First-principles data

Al1 C1 Ti1 (P4/nmm, #129) was studied in WC (remark: doubtful: it includes the strain energy of another functional's geometry), where its E_form equals -0.50 eV per atom.